Computed values

Crystal  Space group  System  Theory  Remark  Result
Hf4MoPd  P4/mmm  Y substituting for Hf (next to 9 Hf, 1 Mo and 4 Pd), 1 in 16  PBEsol  -  DOS within ~0.4 eV of EF 1.169 states/eV per atom
Cd1 Ga11 Sc4  Amm2  close pair  HSEsol  -  DOS within ~0.4 eV of EF 0.287 states/eV per atom
Co1 Ga1 Mn2  F4̄3m  Pt(Co), 1 in 8  r²SCAN+rVV10  -  DOS within ~0.4 eV of EF 0.336 states/eV per atom; DOS spin polarization near EF 18.53 %; total magnetic moment per cell 65 μB; maximum site-projected spin moment 3.763 μB
Ga2 Sc5 Sn1  Fmmm  -  r²SCAN+rVV10  -  DOS within ~0.4 eV of EF 0.936 states/eV per atom
Ag2 Zr1  I4/mmm  Ti(Zr), 1 in 9  r2SCAN  -  DOS within ~0.4 eV of EF 0.430 states/eV per atom; DOS spin polarization near EF -7.05 %; total magnetic moment per cell 1.966 μB; maximum site-projected spin moment 1.158 μB
Co1 La1  R3̄m  Au(Co), 1 in 14  HSE12  doubtful: the cells may differ in a second way, such as a distortion that only some of them made, so their differences needn't come from the stated change  DOS within ~0.4 eV of EF 0.625 states/eV per atom
vanadium (V)  Im3̄m  Bi(V), 1 in 32  HSE06  -  DOS within ~0.4 eV of EF 0.983 states/eV per atom
Co3 Rh2  P6̄m2  Ru(Rh) (next to 6 Co and 6 Rh), 25% Ru  PBEsol  -  DOS within ~0.4 eV of EF 1.213 states/eV per atom; DOS spin polarization near EF -11.67 %; total magnetic moment per cell 9.254 μB; maximum site-projected spin moment 1.655 μB
Pd13Te3  Fd-3m  Cd substituting for Pd (next to 10 Pd and 4 Te), 1 in 26  HSE06  -  DOS within ~0.4 eV of EF 0.416 states/eV per atom
MgLa3Bi5  P63/mcm  -  r2SCAN  -  DOS within ~0.4 eV of EF 0.566 states/eV per atom
Mg2TiSn  P4/mmm  neutral Sn vacancy, 32-atom cell  HSE06  -  DOS within ~0.4 eV of EF 0.487 states/eV per atom
Ag3 Pd1 Sb4 Sr2  P4̄m2  Va(Pd)×, 40-atom cell  HSE06  -  DOS within ~0.4 eV of EF 0.334 states/eV per atom
Al5 Nb1 Rh4  P4/mmm  -  optPBE-vdW  -  DOS within ~0.4 eV of EF 0.359 states/eV per atom
A15 Mo3Al  Pm-3n  Ag substituting for Mo, 1 in 24  r2SCAN  -  DOS within ~0.4 eV of EF 0.516 states/eV per atom
Ge1 Ni3 S4  I4̄2m  -  BEEF-vdW  -  DOS within ~0.4 eV of EF 0.765 states/eV per atom
PdSe2  Pa-3  Ge substituting for Pd, 1 in 8  r²SCAN+SOC  -  DOS within ~0.4 eV of EF 0.556 states/eV per atom
Ge2 Ni6 Si1  P6̄2m  Pt(Ni) (13-fold site), 1 in 18  HSE06  -  DOS within ~0.4 eV of EF 0.207 states/eV per atom
As4 B5 Ga3 N4  Cm  Ga(As)× (site 3 of 4), 32-atom cell  r2SCAN  -  DOS within ~0.4 eV of EF 0.086 states/eV per atom
C3 Nb5 Ta1  R3  Taᵢ×, 36-atom cell  HSE06  doubtful: the average over energy may be far from the value at the Fermi level itself, and can even change the other way  DOS within ~0.4 eV of EF 0.303 states/eV per atom
Ca2 Cu9 Sr1  C2/m  -  PBEsol  doubtful: it relaxed to a cell whose proportions differ from the given one's by over 8%  DOS within ~0.4 eV of EF 0.447 states/eV per atom; arithmetic mean of the Voigt and Reuss shear moduli 27.56 GPa; Hill Young's modulus EH 74.46 GPa; c11 108.5 GPa; c12 69.33 GPa; c13 62.91 GPa
Nb14 Pt1 V1  P4/mmm  -  r²SCAN+D3(BJ)  -  DOS within ~0.4 eV of EF 1.018 states/eV per atom
bcc gold  -  Re(Au), 1 in 32  BEEF-vdW  -  DOS within ~0.4 eV of EF 0.333 states/eV per atom; DOS spin polarization near EF 3.17 %; total magnetic moment per cell 2.629 μB; maximum site-projected spin moment 2.138 μB
Mn1 Si2 V5  P4̄m2  Ni(Si), 1 in 8  PBEsol  -  DOS within ~0.4 eV of EF 0.935 states/eV per atom
In5 La1 Mn1  P4/mmm  Va(In)× (11-fold site), 28-atom cell  r²SCAN+rVV10  -  DOS within ~0.4 eV of EF 0.483 states/eV per atom; DOS spin polarization near EF -14.19 %; total magnetic moment per cell 13.93 μB; maximum site-projected spin moment 3.973 μB
Ag1 Ti2  I4/mmm  Li(Ag), 1 in 9  PBEsol  -  DOS within ~0.4 eV of EF 0.836 states/eV per atom
Au2 Nb1  I4/mmm  Va(Au)×, 27-atom cell  PBEsol+SOC  -  DOS within ~0.4 eV of EF 0.707 states/eV per atom
C2 Mo1 Ta3  P3m1  Va(Ta)× (site 1 of 3), 24-atom cell  v2-sregTM  -  DOS within ~0.4 eV of EF 0.405 states/eV per atom
Al1 Ba1 In1 Pd2  Cmme  Sr(Ba), 1 in 6  r2SCAN  -  DOS within ~0.4 eV of EF 0.497 states/eV per atom
Co4 Ir4 Nb1 Ti3  Imm2  -  r2SCAN  -  DOS within ~0.4 eV of EF 0.656 states/eV per atom; enthalpy of mixing ΔH_mix from the P63/mmc end members NbIrCo and TiIrCo -4.850 meV/atom
EuAl2Ge2  P-3m1  neutral Ge-on-Al antisite, 30-atom cell  r2SCAN  -  DOS within ~0.4 eV of EF 1.177 states/eV per atom; DOS spin polarization near EF 88.66 %; total magnetic moment per cell 41.8 μB; maximum site-projected spin moment 6.489 μB
C1 Mg2 N1 Ti4  P3̄m1  -  r2SCAN  -  DOS within ~0.4 eV of EF 0.638 states/eV per atom
Ca3Pd2  R-3  neutral Pd-on-Ca antisite (14-fold site), 30-atom cell  r2SCAN  -  DOS within ~0.4 eV of EF 0.408 states/eV per atom